Simulation summary

| Crystal | Symmetry | System | Method | Remark | Result | measured |
|---|---|---|---|---|---|---|
| cubic TlNiCoMn | F-43m | keeping the MnCoNiSn lattice | DFT-LDA | - | net spin moment 1.15 μB per atom | - |
| cubic WVNbTi | F-43m | under biaxial strain of -0.75% in the (001) plane | r²SCAN | without LO-TO splitting | maximum zone-center phonon frequency (no LO-TO splitting) 241 cm^-1 | - |
| trigonal Ti2Si3C5 | P3m1 | - | GGA-PBEsol | - | m_h* (harmonic average over directions) 0.464 m_0; Hill shear modulus 83.75 GPa; Hill Young's modulus E_H 219.8 GPa; elastic constant C11 370.1 GPa; elastic constant C12 112.8 GPa | - |
| monoclinic CdCu2GeSSe3 | Cm | - | GGA-PBEsol | - | Hill shear modulus 25.40 GPa; Hill Young's modulus E_H 67.89 GPa; polycrystalline Poisson's ratio ν (Hill average) 0.337; v_L (polycrystal) 4.313 km s⁻¹; polycrystalline transverse sound velocity 2.140 km s⁻¹; Debye temperature from elastic constants 256.2 K | - |
| tetragonal Al5CoTa | P4/mmm | - | EAM (force field) | doubtful: it relaxed to a cell whose proportions differ from the given one's by over 8% | lowest q = 0 optical phonon frequency ν_opt (minus sign if imaginary) 107.2 cm^-1 | - |
| tetragonal AlLa3O | P4/mmm | - | HSE | - | theoretical band gap 0.00 eV | - |
| tetragonal NiPtY2 | P4/mmm | - | HSE | - | lowest q = 0 optical phonon frequency ν_opt (minus sign if imaginary) 83.89 cm^-1 | - |
| Ba2TlSbO6 | I4/m | - | r²SCAN | doubtful: the cell is unstable against strain in DFT | Hill shear modulus 23.02 GPa; Hill Young's modulus E_H 65.23 GPa; elastic constant C11 215.2 GPa; elastic constant C12 81.58 GPa; elastic constant C13 97.09 GPa; elastic constant C33 192.2 GPa | - |
| tetragonal Al5AsSb4 | I-4 | - | GGA-PBEsol | doubtful | electron effective mass m* 0.35 m_0 | - |
| orthorhombic Cu2LiKBr4 | I222 | [010] axis strained by +1%, remaining dimensions unchanged | rev-vdW-DF2 | - | theoretical minimum direct energy gap 2.625 eV | - |
| orthorhombic PbPt5 | Cmmm | - | GGA-PBEsol | - | theoretical band gap 0.00 eV | - |
| stannite copper zinc germanium selenide | - | - | mBJ | - | theoretical band gap 0.47 eV | Cu2ZnGeSe4 (tetragonal): band gap = 1.63 eV |